DFT results

MgBeSi2P4 in I-4, lithium replacing magnesium, at the chemical potential limit most favorable to the defect by r²SCAN with HSE06 band edges (remark: further charges may be stable) => ΔEf(q = +1) with the Fermi energy at the VBM 1.69 eV, ΔEf(q = 0) with the Fermi energy at the VBM 1.20 eV, ΔEf(q = -1) with the Fermi energy at the VBM 1.65 eV
SrCaNF in R3m, Ca on Sr's site, in the growth that favours it most by r²SCAN with HSE06 band edges => ΔEf(q = 0) with the Fermi energy at the VBM 0.00 eV, ΔEf(q = -1) with the Fermi energy at the VBM 2.99 eV, ΔEf(q = -2) with the Fermi energy at the VBM 6.14 eV